Sc$_3$Ir$_2$Mg$_3$ (#189); DFT-PBEsol; energy of formation: -0.49 eV per atom
Ni$_2$CoAl$_5$ (#44); DFT-r2SCAN; energy of formation: -0.35 eV per atom
InB$_4$N$_5$ (#44); DFT (LDA); energy of formation: -0.93 eV per atom
BiO$_2$ (#136), started as rutile; optB88-vdW; energy of formation: -1.07 eV per atom